First-principles data

compound, symmetry, case, method, remark, result
VZn7, Fm-3m, "Zn(V)^0 defect, 32-atom host supercell", GGA-PBEsol, -, DOS near EF (about ±0.4 eV) 0.437 states/eV per atom; spin polarization near EF 3.04 %; maximum local spin moment 0.582 μB
TaTiMoAl8Ni, P3m1, -, GGA-PBEsol, -, DOS near EF (about ±0.4 eV) 0.424 states/eV per atom; energy relative to the composition-weighted average of Ta2MoAl8Ni and Ti2MoAl8Ni in their P3m1 forms -6.407 meV atom⁻¹
Ta2Ti6Si5Ge3, Pm, "Nb substituting for Ta (next to 3 Ge, 5 Si, 2 Ta and 2 Ti), 1 in 4", GGA-PBEsol, -, DOS near EF (about ±0.4 eV) 0.613 states/eV per atom
Sc4IrCu2In, C2/m, -, HSE, -, DOS near EF (about ±0.4 eV) 0.485 states/eV per atom
Pu2Ni2In, P4/mbm, "Pu(In)^0 defect, 30-atom host supercell", GGA-PBEsol, not the ground state, DOS near EF (about ±0.4 eV) 2.811 states/eV per atom; spin polarization near EF 78.47 %; net spin magnetisation per cell 67.93 μB; maximum local spin moment 4.945 μB
ordered ScAs0.5Sb0.5, P4/mmm, "Se(As) defect, on 1 of 8 sublattice sites", HSE, -, DOS near EF (about ±0.4 eV) 0.136 states/eV per atom
Fe3Co, I4/mmm, "V(Co)^0 defect, 32-atom host supercell", r2SCAN+rVV10, -, DOS near EF (about ±0.4 eV) 0.528 states/eV per atom; spin polarization near EF -49.73 %; net spin magnetisation per cell 76.63 μB; maximum local spin moment 2.932 μB
Mo3B2, P4/mbm, "Sc(Mo) defect (6-fold site), on 1 of 18 sublattice sites", HSE, -, DOS near EF (about ±0.4 eV) 0.367 states/eV per atom
Mg2Pt3Al, Cmmm, -, v2-sregTM, -, DOS near EF (about ±0.4 eV) 0.241 states/eV per atom
ScZrN2, R-3m, "C substituting for N, 1 in 14", DFT-LDA, -, DOS near EF (about ±0.4 eV) 0.228 states/eV per atom
HfZr3NbN5, Cm, "O(N) defect (site 5 of 5), on 1 of 15 sublattice sites", HISS, -, DOS near EF (about ±0.4 eV) 0.242 states/eV per atom
Sn4GeSi7, Cm, -, DFT-LDA, -, DOS near EF (about ±0.4 eV) 0.088 states/eV per atom
Mg3La4, Cmmm, -, r2SCAN+SOC, -, DOS near EF (about ±0.4 eV) 1.332 states/eV per atom
MoNi5, F-43m, -, GGA-PBEsol, -, DOS near EF (about ±0.4 eV) 0.996 states/eV per atom; Voigt–Reuss–Hill shear modulus 118.5 GPa; Hill Young's modulus EH 307.3 GPa; elastic constant C11 389.1 GPa; elastic constant C12 182.7 GPa; elastic constant C44 130.1 GPa
NbWIrO9, P3, "Nb(i)^0 defect, 36-atom host supercell", HSE03, -, DOS near EF (about ±0.4 eV) 0.236 states/eV per atom
HfZrCTe, P63mc, "C(i)^0 defect, 32-atom host supercell", HSE, -, DOS near EF (about ±0.4 eV) 0.241 states/eV per atom
La2Cu4Ge3As, P4mm, "Bi substituting for Ge (site 1 of 3), 1 in 9", DFT-LDA, -, DOS near EF (about ±0.4 eV) 0.299 states/eV per atom
Mo3Co, Pm-3n, -, GAM, -, DOS near EF (about ±0.4 eV) 1.004 states/eV per atom; spin polarization near EF -19.01 %; maximum local spin moment 1.612 μB
UFe3B2, P6/mmm, -, DFT-LDA, -, DOS near EF (about ±0.4 eV) 0.888 states/eV per atom
La6In2C, Fm-3m, "neutral In-on-La antisite, 36-atom cell", HSE, -, DOS near EF (about ±0.4 eV) 0.717 states/eV per atom
TaSn4Se10, P-3m1, "Cl(Se) defect (site 2 of 5), on 1 of 30 sublattice sites", r2SCAN+rVV10, -, DOS near EF (about ±0.4 eV) 0.262 states/eV per atom
V2W, I4/mmm, "neutral W vacancy, 27-atom cell", DFT-LDA, -, DOS near EF (about ±0.4 eV) 1.263 states/eV per atom
La4Ni3CO7, C2, intermediate defect pair, r²SCAN, -, DOS near EF (about ±0.4 eV) 0.131 states/eV per atom; spin polarization near EF -12.79 %; net spin magnetisation per cell 7.704 μB; maximum local spin moment 0.922 μB
Fe13Co2Pt, P4/mmm, "Ni substituting for Fe (site 4 of 4), 7.69% Ni", optB88-vdW, -, DOS near EF (about ±0.4 eV) 0.874 states/eV per atom; spin polarization near EF -36.99 %; net spin magnetisation per cell 35.65 μB; maximum local spin moment 2.650 μB